DFT results

DFT-PBE run on TaNbO5 in Amm2, #38 (remark: doubtful: it includes the strain energy of another functional's geometry) finished: energy relative to the ordered P2/m structure = -1.846 meV per atom
PET-OMAD-S (machine-learned potential) run on TaNbW2 in Pm, #6 finished: energy relative to the ordered P2/m structure = -2.844 meV per atom
DFT-PBE run on NbW2Mo in C2/m, #12, C2/m configuration, 44% heteroatomic pairs (remark: doubtful: it includes the strain energy of another functional's geometry) finished: energy relative to the ordered P2/m structure = 0.305 meV per atom
DFT-PBEsol run on SnGeTe2 in P2/m, #10, P4/mmm atomic arrangement (remark: doubtful) finished: energy relative to the ordered P2/m structure = 20.90 meV per atom
rev-vdW-DF2 run on ScInAl2N4 in Imma, Imma order with 46% unlike pairs (remark: doubtful: it includes the strain energy of another functional's geometry) finished: energy relative to the ordered P2/m structure = 1.404 meV per atom
MACE-MPA-0 (machine-learned potential) run on BiSbTe3 in P2_1/m, #11 (remark: doubtful: it includes the strain energy of another functional's geometry) finished: energy relative to the ordered P2/m structure = 1.045 meV per atom
DFT (LDA) run on Pb2SnSe3 in Fmmm, #69 (remark: doubtful: it includes the strain energy of another functional's geometry) finished: energy relative to the ordered P2/m structure = -1.447 meV per atom
SCAN run on YSc2N3 in P2_1/m, #11 (remark: doubtful: it includes the strain energy of another functional's geometry) finished: energy relative to the ordered P2/m structure = -17.48 meV per atom